DFT results

O vacancy near the interface of orthorhombic Hf<sub>0.5</sub>Zr<sub>0.5</sub>O<sub>2</sub>(100) on amorphous SiO<sub>2</sub>, orthorhombic Hf<sub>0.5</sub>Zr<sub>0.5</sub>O<sub>2</sub> side, distance to interface 1 = 0.3 Å
functional: HISS
remark: one site in one model; the same calculation in HSE06 missed its lab check
(+2/0) charge transition level above the VBM of orthorhombic Hf<sub>0.5</sub>Zr<sub>0.5</sub>O<sub>2</sub>: 4.54 eV
(0/-1) charge transition level above the VBM of orthorhombic Hf<sub>0.5</sub>Zr<sub>0.5</sub>O<sub>2</sub>: 5.72 eV
(-1/-2) charge transition level above the VBM of orthorhombic Hf<sub>0.5</sub>Zr<sub>0.5</sub>O<sub>2</sub>: 5.80 eV